Simulation summary

r2SCAN + Boltzmann transport with a constant mean free path gives filled skutterudite BaOs4Sb12 (r2SCAN-optimized geometry) (remark: this method missed its lab check; the bands' parts of the mean Hall coefficient nearly cancel, so unequal scattering could change even its sign) a 295 K Hall concentration (unsigned, from the mean Hall coefficient) of 1.04 ×10²² cm⁻³ and a Hall mobility μH at 295 K per nanometer of mean free path of 1.77 cm²/(V s). LAK + Boltzmann transport with a constant mean free path predicts that trigonal IrGe4 [#152] (r2SCAN-optimized geometry) (remark: the same calculation in r2SCAN missed its lab check; so anisotropic that a polycrystal's value can lie far from the mean) has a 295 K Hall concentration (unsigned, from the mean Hall coefficient) of 0.316 ×10²² cm⁻³. HSE06 + Boltzmann transport with a constant mean free path predicts that alpha-ThSi2-type calcium disilicide (r2SCAN-optimized geometry) (remark: the same calculation in r2SCAN missed its lab check) has a 295 K Hall concentration (unsigned, from the mean Hall coefficient) of 4.77 ×10²² cm⁻³ and a Hall mobility μH at 295 K per nanometer of mean free path of 0.615 cm²/(V s). LAK + Boltzmann transport with a constant mean free path gives orthorhombic LaPtSi2 [#63] (r2SCAN-relaxed structure, c < a < b) (remark: the same calculation in r2SCAN missed its lab check; so anisotropic that a polycrystal's value can lie far from the mean) a 295 K Hall concentration (unsigned, from the mean Hall coefficient) of 1.79 ×10²² cm⁻³ and a Hall mobility μH at 295 K per nanometer of mean free path of 2.03 cm²/(V s). r2SCAN+SOC + Boltzmann transport with a constant mean free path predicts that Zr2Ni7 [C2/m] (r2SCAN structure, axes a < c < b) (remark: the same calculation in r2SCAN missed its lab check) has a 295 K Hall concentration (unsigned, from the mean Hall coefficient) of 5.31 ×10²² cm⁻³ and a Hall mobility μH at 295 K per nanometer of mean free path of 0.888 cm²/(V s). r2SCAN + Boltzmann transport with a constant mean free path predicts that hexagonal Y3Ni7B2 [#194] (r2SCAN-optimized geometry) (remark: this method missed its lab check) has a 295 K Hall concentration (unsigned, from the mean Hall coefficient) of 1.15 ×10²² cm⁻³ and a Hall mobility μH at 295 K per nanometer of mean free path of 2.77 cm²/(V s). HSE06 + Boltzmann transport with a constant mean free path predicts that orthorhombic SrAu2 [#74] (r²SCAN geometry, a < b < c setting) (remark: the same calculation in r2SCAN missed its lab check) has a 295 K Hall concentration (unsigned, from the mean Hall coefficient) of 2.01 ×10²² cm⁻³ and a Hall mobility μH at 295 K per nanometer of mean free path of 1.64 cm²/(V s). HSE06 + Boltzmann transport with a constant mean free path gives Pt5Bi8I3 [C2/m] (r2SCAN structure, axes b < c < a) (remark: the same calculation in r2SCAN missed its lab check; without dispersion, so weakly bound layers or chains may lie too far apart; so anisotropic that a polycrystal's value can lie far from the mean) a 295 K Hall concentration (unsigned, from the mean Hall coefficient) of 0.315 ×10²² cm⁻³ and a Hall mobility μH at 295 K per nanometer of mean free path of 3.89 cm²/(V s). r2SCAN + Boltzmann transport with a constant mean free path gives LuNi2 Laves phase [#227] (r2SCAN-optimized geometry) (remark: this method missed its lab check; the bands' parts of the mean Hall coefficient nearly cancel, so unequal scattering could change even its sign) a 295 K Hall concentration (unsigned, from the mean Hall coefficient) of 5.44 ×10²² cm⁻³ and a Hall mobility μH at 295 K per nanometer of mean free path of 0.747 cm²/(V s). r2SCAN + Boltzmann transport with a constant mean free path predicts that spinel nickel cobalt sulfide (r2SCAN-optimized geometry) (remark: this method missed its lab check) has a 295 K Hall concentration (unsigned, from the mean Hall coefficient) of 1.42 ×10²² cm⁻³ and a Hall mobility μH at 295 K per nanometer of mean free path of 1.98 cm²/(V s). HSE06 + Boltzmann transport with a constant mean free path predicts that tetragonal tantalum tetratelluride [#124] (r2SCAN-optimized geometry) (remark: the same calculation in r2SCAN missed its lab check; without dispersion, so weakly bound layers or chains may lie too far apart; so anisotropic that a polycrystal's value can lie far from the mean) has a 295 K Hall concentration (unsigned, from the mean Hall coefficient) of 0.450 ×10²² cm⁻³ and a Hall mobility μH at 295 K per nanometer of mean free path of 3.30 cm²/(V s). LAK + Boltzmann transport with a constant mean free path gives NbRh [Pmma] (r2SCAN structure, axes b < c < a) (remark: the same calculation in r2SCAN missed its lab check) a 295 K Hall concentration (unsigned, from the mean Hall coefficient) of 5.90 ×10²² cm⁻³ and a Hall mobility μH at 295 K per nanometer of mean free path of 1.28 cm²/(V s).